Simulation summary

vdW-DF2 predicts that trigonal ZrPI (P3m1, #156) (remark: without LO-TO splitting) has an ω_max(Γ) of 287 cm-1.

PBEsol gives CrFeCoAg (F-43m) a density of 8.649 g/cm3, a mean nearest-neighbor separation of 2.578 Å, a lattice constant a of 5.953 Å and an avg. NN distance at the Ag site (8 neighbors) of 2.578 Å.

MACE-MPA-0 (machine-learned potential) gives L12 Ni3Ge a volume of 11.4 Å^3/atom.

PBEsol predicts that tetragonal Ta2LaAgO7 (P4/mmm, #123) has a lattice constant a of 3.820 Å, a length of lattice vector c of 10.94 Å, a density of 7.500 g/cm3 and a mean nearest-neighbor separation of 2.097 Å.